DFT results

According to an optimally tuned hybrid (PBE-based, with a spin-orbit correction), zircon-type YVO4 has a calculated excess of the least direct gap over the band gap, by the optimally tuned hybrid of 0.00 eV.